Computed values

| crystal | space group | case | theory | result |
|---|---|---|---|---|
| AgBi$_{3}$O$_{4}$Br$_{2}$ | Amm2 | neutral Vac$_\text{Br}$ center (20-fold site), 30-atom cell | HSE06 | calculated widest gap near the Fermi level 2.570 eV; calculated gap between filled and empty levels 0.000 eV |
| CuAl$_{2}$O$_{4}$ | I4$_{1}$/amd | Mg$_\text{Cu}$ center, 1 in 4 | r2SCAN | spin polarisation near the Fermi level -91.05 %; net spin moment of the cell 3 μB; largest spin moment on one atom 0.721 μB |
| Pd2Ni | - | (001) film, about 12 Å thick ({110} on the underlying cubic axes), with Rh for the outermost Pd | LDA | net moment 0.64 μB/atom |
| InVO$_{4}$-I | - | - | HSE06 | calculated widest gap near the Fermi level 4.675 eV; calculated gap between filled and empty levels 4.675 eV |
| Sr$_{3}$BeN$_{2}$O | P4/mmm | - | PBEsol | volume 16.8 Å³/atom |
| TiSn3S7Se | R3m | neutral S vacancy (site 2 of 3), 24-atom cell | r2SCAN | mean outward shift of the defect site's first shell of neighbours 0.172 Å; largest shift of a host atom 0.506 Å |
| TiCrCl6 | - | sheet | r2SCAN | calculated band gap 0.60 eV |
| AgIn$_{3}$Sn$_{2}$S$_{8}$ | R3m | Bi$_\text{Sn}$ center (6-fold site), 1 in 4 | LDA | density of states within about 0.4 eV of the Fermi level 0.084 states/eV per atom |